Computed values

[PBE0-D3(BJ)] gas-phase reaction NbO(NMe2)3 → NbO(NMe2)2 + NMe2: Nb-N distance to the leaving ligand in the reactant = 1.991 Å, total Wiberg-Mayer bond order to the leaving ligand = 0.93, relaxed force constant of the bond that breaks = 322 N/m, Bader charge on the leaving ligand in the reactant = -0.51 e, electronic dissociation energy to unrelaxed fragments = 377 kJ/mol